Simulation summary

When BaSrAuO3 (space group C2/m) is calculated with HSE06, the calculated smallest direct band-gap energy Eg,dir is 0.75 eV. We ran HSE06 on Ca2(SO4)2·H2O (space group C2) and found that its calculated smallest direct band-gap energy Eg,dir is 7.87 eV and its calculated Eg (with SOC) is 7.87 eV. When Zn2KRb2F7 (space group I4/mmm, tetragonal) is calculated with HSE06, the calculated smallest direct band-gap energy Eg,dir is 7.92 eV and the calculated Eg (with SOC) is 6.61 eV. When PaSr2Na3O6 (space group C2/m, monoclinic) is calculated with HSE06, the calculated smallest direct band-gap energy Eg,dir is 5.39 eV, the calculated Eg (with SOC) is 5.07 eV and the calculated minimum direct band gap with spin-orbit coupling is 5.14 eV. We ran HSE06 on C4H14N3O12S2Tb (space group P-1, triclinic) (remark: 4f levels left out) and found that its calculated smallest direct band-gap energy Eg,dir is 4.67 eV. When Ag2SrBr4 (space group C2/m, monoclinic) is calculated with HSE06, the calculated smallest direct band-gap energy Eg,dir is 3.47 eV and the calculated Eg (with SOC) is 3.43 eV. When NaAgAlF6 (space group P42nm) is calculated with HSE06, the calculated smallest direct band-gap energy Eg,dir is 2.50 eV. When double perovskite IrMgEu2O6 is calculated with HSE06, the calculated smallest direct band-gap energy Eg,dir is 0.87 eV. We ran HSE06 on C48H26S2 (space group C2, monoclinic) and found that its calculated smallest direct band-gap energy Eg,dir is 2.71 eV and its calculated Eg (with SOC) is 2.70 eV. We ran HSE06 on TlPbBr2Cl (space group Cmcm) and found that its calculated smallest direct band-gap energy Eg,dir is 3.51 eV, its calculated Eg (with SOC) is 2.83 eV and its calculated minimum direct band gap with spin-orbit coupling is 2.83 eV. When boron subphosphide (B6P) (space group R-3m, rhombohedral) is calculated with HSE06, the calculated smallest direct band-gap energy Eg,dir is 3.48 eV and the calculated Eg (with SOC) is 3.22 eV. Experiment gives B6P (R-3m) a band gap of 3.4 eV (rhombohedral, 298 K, indirect). When YNaGe2O6 (space group C2/c, monoclinic) is calculated with HSE06, the calculated smallest direct band-gap energy Eg,dir is 5.49 eV and the calculated Eg (with SOC) is 5.43 eV. We ran GW (G0W0@r2SCAN) on alpha-ruthenium tetraphosphide (space group P21/c, monoclinic) and found that its calculated smallest direct band-gap energy Eg,dir is 1.40 eV, its quasiparticle renormalization factor Z at the VBM is 0.77, its QP weight at the CBM is 0.79, its calculated Eg (with SOC) is 1.28 eV and its calculated minimum direct band gap with spin-orbit coupling is 1.40 eV. Measurements on it find a band gap of 0.38 eV (r, CdP4 type, powder, 300 to 500 K, thermal gap, twice the resistivity activation energy, resistivity vs temperature). When CrCuSbO6 (space group P42nm, tetragonal) is calculated with HSE06, the calculated smallest direct band-gap energy Eg,dir is 1.65 eV and the calculated Eg (with SOC) is 1.55 eV. When C6H8N2O4 (space group P21/c, monoclinic) is calculated with HSE06, the calculated smallest direct band-gap energy Eg,dir is 2.88 eV and the calculated Eg (with SOC) is 2.83 eV. We ran HSE06 on C16H38Br2N2O2 (space group P-1) and found that its calculated smallest direct band-gap energy Eg,dir is 6.59 eV and its calculated Eg (with SOC) is 6.37 eV. When BaGa2B2O7 (space group Cmcm) is calculated with r²SCAN, the calculated smallest direct band-gap energy Eg,dir is 4.88 eV. When V5O12 (space group P1, triclinic) is calculated with HSE06, the calculated smallest direct band-gap energy Eg,dir is 2.30 eV. We ran HSE06 on PbHfGe2O7 (space group C2) and found that its calculated smallest direct band-gap energy Eg,dir is 4.85 eV, its calculated Eg (with SOC) is 4.51 eV and its calculated minimum direct band gap with spin-orbit coupling is 4.56 eV. When Ca2CdBr6 (space group C2/m) is calculated with HSE06, the calculated smallest direct band-gap energy Eg,dir is 4.37 eV and the calculated Eg (with SOC) is 4.27 eV. We ran HSE06 on Ce2TeF4 (space group R-3m, rhombohedral) and found that its calculated smallest direct band-gap energy Eg,dir is 2.85 eV. We ran HSE06 on Pt2Cm2O7 (space group Fd-3m, cubic) and found that its calculated smallest direct band-gap energy Eg,dir is 2.88 eV and its calculated Eg (with SOC) is 2.24 eV. When CrZn2CsBr8 (space group R-3, rhombohedral) is calculated with HSE06, the calculated smallest direct band-gap energy Eg,dir is 2.43 eV. When ZnAgKBr4 (space group P21/m, monoclinic) is calculated with HSE06, the calculated smallest direct band-gap energy Eg,dir is 4.02 eV and the calculated Eg (with SOC) is 3.97 eV.